First-principles data

DFT (r2SCAN) predicts that C2 Hf1 N2 Ta1 Ti2 in C2/m, No. 12 (superlattice period 2 + 2) has an atomic volume of 10.7 Å3/atom.
SevenNet-0 (machine-learned potential) gives Al1 Ga1 Te2 in P4/nmm, No. 129 (superlattice period 2 + 2) (remark: doubtful: it relaxed to a cell whose proportions differ from the given one's by over 8%) an atomic volume of 27.5 Å3/atom.